GeS, 2D slab, lattice fixed to that of GeSe
functional: WC
VBM depth below vacuum: 5.15 eV